{"compound": "(100) surface of HfF₄", "system": "top Hf atom (originally bonded to 6 F) carrying 3 OiPr (the surface has 3 F fewer), 1.52 nm² surface cell", "method": "r2SCAN+rVV10", "remark": "a state may be metastable", "QTAIM charge of the Hf atom [e]": 2.77, "Q_Bader(ligands, total) [e]": -1.74, "Δz of the Hf atom (positive outward) [angstrom]": 0.19, "minimum Hf-surface bond length [angstrom]": 2.19, "number of bonds still linking the Hf atom to the surface": 4}